{"compound": "RbKAsCl₆", "space_group": "P312", "method": "r2SCAN+rVV10", "number of 4p electrons per rubidium atom in filled states": 6.0, "barycentre of the filled part of the Rb 4p band referenced to the valence band edge E_v [eV]": -9.54, "number of 3p electrons per potassium atom in filled states": 6.0, "barycentre of the filled part of the K 3p band referenced to the valence band edge E_v [eV]": -11.99, "number of 4s electrons per arsenic atom in filled states": 1.7, "barycentre of the filled part of the As 4s band referenced to the valence band edge E_v [eV]": -10.70}
{"compound": "Ag₇NbS₆", "space_group": "P1", "method": "DFT (r2SCAN)", "number of 4d electrons per silver atom in filled states": 9.8, "barycentre of the filled part of the Ag 4d band referenced to the valence band edge E_v [eV]": -3.50, "number of 4d electrons per niobium atom in filled states": 3.9, "number of 3p electrons per sulfur atom in filled states": 4.7, "barycentre of the filled part of the S 3p band referenced to the valence band edge E_v [eV]": -2.88}
{"compound": "SrCr₅Se₈", "space_group": "Cm", "method": "DFT (r2SCAN)", "number of 3d electrons per chromium atom in filled states": 4.7, "centre of gravity of the occupied Cr 3d states with respect to the Fermi energy [eV]": -2.81, "number of 4p electrons per selenium atom in filled states": 4.7, "centre of gravity of the occupied Se 4p states with respect to the Fermi energy [eV]": -3.69}
{"compound": "CsGdCoO₃", "space_group": "Cmcm", "method": "r2SCAN+U", "number of 3d electrons per cobalt atom in filled states": 7.2, "barycentre of the filled part of the Co 3d band referenced to the valence band edge E_v [eV]": -3.37, "number of 2p electrons per oxygen atom in filled states": 5.1, "barycentre of the filled part of the O 2p band referenced to the valence band edge E_v [eV]": -2.67}
{"compound": "Nb2AuGa3", "space_group": "P63/mmc", "method": "DFT (r2SCAN)", "number of 4p electrons per gallium atom in filled states": 2.3, "centre of gravity of the occupied Ga 4p states with respect to the Fermi energy [eV]": -4.54}
{"compound": "BaCu₂MnCl₈", "space_group": "C2/m", "method": "r2SCAN+U+rVV10", "number of 3p electrons per chlorine atom in filled states": 5.6, "barycentre of the filled part of the Cl 3p band referenced to the valence band edge E_v [eV]": -2.31}
{"compound": "K₄La₃CeTe₈", "space_group": "R3̄m", "method": "r2SCAN+rVV10", "number of 4f electrons per cerium atom in filled states": 1.2, "barycentre of the filled part of the Ce 4f band referenced to the valence band edge E_v [eV]": -0.16, "number of 5s electrons per tellurium atom in filled states": 1.7, "barycentre of the filled part of the Te 5s band referenced to the valence band edge E_v [eV]": -10.38, "number of 5p electrons per tellurium atom in filled states": 4.8, "barycentre of the filled part of the Te 5p band referenced to the valence band edge E_v [eV]": -1.98}
{"compound": "Mg₆IrPt₅", "space_group": "P2/m", "method": "DFT (r2SCAN)", "number of 5d electrons per iridium atom in filled states": 8.6, "centre of gravity of the occupied Ir 5d states with respect to the Fermi energy [eV]": -2.08, "number of 5d electrons per platinum atom in filled states": 9.4, "centre of gravity of the occupied Pt 5d states with respect to the Fermi energy [eV]": -3.29}
{"compound": "NiCuZnGa", "space_group": "F-43m", "method": "DFT (r2SCAN)", "number of 3d electrons per nickel atom in filled states": 9.0, "centre of gravity of the occupied Ni 3d states with respect to the Fermi energy [eV]": -1.89, "number of 3d electrons per copper atom in filled states": 9.7, "centre of gravity of the occupied Cu 3d states with respect to the Fermi energy [eV]": -3.76, "number of 3d electrons per zinc atom in filled states": 10, "centre of gravity of the occupied Zn 3d states with respect to the Fermi energy [eV]": -7.82}
{"compound": "Ni₅RhIn₃Sn₃", "space_group": "Pmm2", "method": "DFT (r2SCAN)", "number of 3d electrons per nickel atom in filled states": 8.9, "centre of gravity of the occupied Ni 3d states with respect to the Fermi energy [eV]": -1.98, "number of 4d electrons per rhodium atom in filled states": 8.5, "centre of gravity of the occupied Rh 4d states with respect to the Fermi energy [eV]": -2.91, "number of 5s electrons per indium atom in filled states": 1.2, "centre of gravity of the occupied In 5s states with respect to the Fermi energy [eV]": -6.15}
{"compound": "TaTe2", "space_group": "Fmm2", "method": "r2SCAN+rVV10", "number of 5d electrons per tantalum atom in filled states": 4.0, "centre of gravity of the occupied Ta 5d states with respect to the Fermi energy [eV]": -2.33, "number of 5s electrons per tellurium atom in filled states": 1.8, "centre of gravity of the occupied Te 5s states with respect to the Fermi energy [eV]": -11.14, "number of 5p electrons per tellurium atom in filled states": 4.2, "centre of gravity of the occupied Te 5p states with respect to the Fermi energy [eV]": -2.79}
{"compound": "Y₃Rh₂Ge₇", "space_group": "Cmmm", "method": "DFT (r2SCAN)", "number of 4p electrons per germanium atom in filled states": 2.7, "centre of gravity of the occupied Ge 4p states with respect to the Fermi energy [eV]": -3.41}
{"compound": "PtB₂S₄O₁₆", "space_group": "P1̄", "method": "r2SCAN+rVV10", "number of 2p electrons per oxygen atom in filled states": 4.6, "barycentre of the filled part of the O 2p band referenced to the valence band edge E_v [eV]": -4.70}
{"compound": "Y₄Bi₂PTe", "space_group": "P2/m", "method": "r2SCAN+rVV10", "number of 4d electrons per yttrium atom in filled states": 2.0, "number of 6s electrons per bismuth atom in filled states": 1.6, "centre of gravity of the occupied Bi 6s states with respect to the Fermi energy [eV]": -11.16, "number of 6p electrons per bismuth atom in filled states": 3.9, "centre of gravity of the occupied Bi 6p states with respect to the Fermi energy [eV]": -2.57, "number of 3p electrons per phosphorus atom in filled states": 4.1}
{"compound": "BaSrLaBiO₆", "space_group": "P1̄", "method": "DFT (r2SCAN)", "number of 6s electrons per bismuth atom in filled states": 1.0, "barycentre of the filled part of the Bi 6s band referenced to the valence band edge E_v [eV]": -7.84, "number of 6p electrons per bismuth atom in filled states": 1.1, "barycentre of the filled part of the Bi 6p band referenced to the valence band edge E_v [eV]": -3.25, "number of 2p electrons per oxygen atom in filled states": 5.0, "barycentre of the filled part of the O 2p band referenced to the valence band edge E_v [eV]": -1.22}
{"compound": "Sc₆MgIr₅", "space_group": "Immm", "method": "DFT (r2SCAN)", "number of 3d electrons per scandium atom in filled states": 1.9, "centre of gravity of the occupied Sc 3d states with respect to the Fermi energy [eV]": -2.56, "number of 5d electrons per iridium atom in filled states": 8.1, "centre of gravity of the occupied Ir 5d states with respect to the Fermi energy [eV]": -2.91}
{"compound": "C₁₁H₁₁N₃S₂", "space_group": "P1̄", "method": "r2SCAN+rVV10", "number of 2p electrons per carbon atom in filled states": 2.7, "barycentre of the filled part of the C 2p band referenced to the valence band edge E_v [eV]": -5.22, "number of 1s electrons per hydrogen atom in filled states": 0.6, "barycentre of the filled part of the H 1s band referenced to the valence band edge E_v [eV]": -6.23, "number of 2p electrons per nitrogen atom in filled states": 3.6, "barycentre of the filled part of the N 2p band referenced to the valence band edge E_v [eV]": -5.70}
{"compound": "InGa₂SnS₆", "space_group": "C2/c", "method": "DFT (r2SCAN)", "number of 5s electrons per tin atom in filled states": 1.5, "centre of gravity of the occupied Sn 5s states with respect to the Fermi energy [eV]": -6.75, "number of 5p electrons per tin atom in filled states": 1.8, "number of 3p electrons per sulfur atom in filled states": 4.6, "centre of gravity of the occupied S 3p states with respect to the Fermi energy [eV]": -3.63}
{"compound": "LaYIr₂Ga₂", "space_group": "P3̄m1", "method": "DFT (r2SCAN)", "number of 5d electrons per lanthanum atom in filled states": 2.0, "centre of gravity of the occupied La 5d states with respect to the Fermi energy [eV]": -2.59, "number of 4f electrons per lanthanum atom in filled states": 0.2, "centre of gravity of the occupied La 4f states with respect to the Fermi energy [eV]": -1.73, "number of 4d electrons per yttrium atom in filled states": 2.0, "centre of gravity of the occupied Y 4d states with respect to the Fermi energy [eV]": -2.91}
{"compound": "Ag₂SbTe₂Se", "space_group": "Cmc2₁", "method": "r2SCAN+rVV10", "number of 4d electrons per silver atom in filled states": 9.8, "centre of gravity of the occupied Ag 4d states with respect to the Fermi energy [eV]": -3.92, "number of 5s electrons per antimony atom in filled states": 1.8, "centre of gravity of the occupied Sb 5s states with respect to the Fermi energy [eV]": -8.66, "number of 5p electrons per antimony atom in filled states": 2.7, "number of 5s electrons per tellurium atom in filled states": 1.9}
{"compound": "La5Ni6", "space_group": "Cmmm", "method": "DFT (r2SCAN)", "number of 5d electrons per lanthanum atom in filled states": 2.3, "centre of gravity of the occupied La 5d states with respect to the Fermi energy [eV]": -2.09, "number of 4f electrons per lanthanum atom in filled states": 0.2, "centre of gravity of the occupied La 4f states with respect to the Fermi energy [eV]": -1.64, "number of 3d electrons per nickel atom in filled states": 8.9, "centre of gravity of the occupied Ni 3d states with respect to the Fermi energy [eV]": -1.85}
{"compound": "Hf3CoRu2", "space_group": "P4/mmm", "method": "DFT (r2SCAN)", "number of 5d electrons per hafnium atom in filled states": 3.0, "centre of gravity of the occupied Hf 5d states with respect to the Fermi energy [eV]": -2.82, "number of 3d electrons per cobalt atom in filled states": 7.7, "centre of gravity of the occupied Co 3d states with respect to the Fermi energy [eV]": -2.42, "number of 4d electrons per ruthenium atom in filled states": 7.4, "centre of gravity of the occupied Ru 4d states with respect to the Fermi energy [eV]": -2.80}
{"compound": "AuRu₂O₃F₆", "space_group": "Cm", "method": "DFT (r2SCAN)", "number of 2p electrons per fluorine atom in filled states": 5.5, "barycentre of the filled part of the F 2p band referenced to the valence band edge E_v [eV]": -4.25}
{"compound": "SnP3O9", "space_group": "P312", "method": "DFT (r2SCAN)", "number of 2p electrons per oxygen atom in filled states": 4.9, "barycentre of the filled part of the O 2p band referenced to the valence band edge E_v [eV]": -4.21}